First-principles data

Formula & Space group & Case & Functional & Remark & Smallest-magnitude principal value of the ²⁹Si hyperfine tensor [MHz] & Median-magnitude eigenvalue of A(²⁹Si) [MHz] & Largest-magnitude principal value of the ²⁹Si hyperfine tensor [MHz] \\
\hline
diamond cubic Si & - & O_i-Au_Si pair, charge 0, spin 1/2, about Cs symmetry, nucleus: Si with 3 Si at 2.33 to 2.36 Å and 1 Au at 2.42 Å, with the most spin, mean of 2 alike & hybrid DFT (HSE06) & the isotropic part lacks core polarization & -64.1 & -65.6 & -134 \\
β-Si3N4 & P63/m & Ta_i center, charge +2, spin 3/2, about S6 symmetry, nucleus: Si with 4 N at 1.70 to 1.78 Å, 2.85 Å from the atom with the most spin, mean of 6 alike & hybrid DFT (HSE06) & the isotropic part lacks core polarization & -0.80 & -1.13 & -2.53 \\
4H-SiC & P63mc & v_Si-v_C pair, 4H polytype, charge +1, spin 3/2, on the hexagonal site of C and the hexagonal site of Si, about C3v symmetry, nucleus: Si with 4 C at 1.88 to 1.89 Å, 3.58 Å from the atom with the most spin, mean of 3 alike & hybrid DFT (HSE06) & a state with opposed spins is lower; not HSE06's ground state; the isotropic part lacks core polarization & 0.51 & 0.75 & 0.92 \\
zinc-blende Si0.5Ge0.5 & - & F_i center, an ordered alloy, charge 0, spin 1/2, about Cs symmetry, nucleus: Si with 4 Ge at 2.38 to 2.40 Å, 5.51 Å from the atom with the most spin, mean of 2 alike & hybrid DFT (HSE06) & this charge is never the stable one; the isotropic part lacks core polarization & -30.3 & -30.5 & -37.6 \\
Si2N2O & Cmc21 & H_i-N_O pair, charge -1, spin 1/2, about Cs symmetry, nucleus: Si with 1 O at 1.63 Å and 3 N at 1.71 to 1.73 Å, 3.02 Å from the atom with the most spin, mean of 2 alike & hybrid DFT (HSE06) & this charge is never the stable one; the isotropic part lacks core polarization & -49.9 & -50.2 & -56.9 \\